DFT results

Ge₂SiP₄ in #121 | LAK | E_form: -0.03 eV atom⁻¹
chalcopyrite-ordered In₀.₅Ga₀.₅As | r²SCANh | E_form: -0.44 eV atom⁻¹
LiRh2Al in Fm-3m | r2SCAN | E_form: -0.69 eV atom⁻¹
Cd₃BeO₄ in #31 | r2SCAN | E_form: -1.58 eV atom⁻¹
Mn2Co2NiRhSn2 in P-4m2 | r2SCAN | E_form: -0.30 eV atom⁻¹
Hf3O5F2 in P-1 | r2SCAN | E_form: -3.82 eV atom⁻¹
Cs12Ag5BiCuV5Te20Se4 in F222 | r²SCAN+rVV10 | E_form: -0.73 eV atom⁻¹
Pt2ZnAl in P4/mmm | r²SCAN+rVV10 | E_form: -0.83 eV atom⁻¹
LaVO4 in P21/c, no spin | r²SCAN+rVV10 | E_form: -3.32 eV atom⁻¹
NiHf₁₅O₃₂ in #1 | r2SCAN | E_form: -3.58 eV atom⁻¹
Pr₃Sm₂Ge₃ in #193 | PBEsol | E_form: -0.73 eV atom⁻¹
SrCu₂O₂ in #141 | r2SCAN | E_form: -1.52 eV atom⁻¹